First-principles data

Compound, Symmetry, Case, Theory, Result
C49 ZrSi2, -, "(001) surface plane, 3.7 Å thick film", r2SCAN, average DOS within approximately ±0.2 eV of the Fermi level 0.492 states/eV per atom
ordered Sn0.25Si0.75, No. 122, -, PBEsol, formation enthalpy 0.25 eV/atom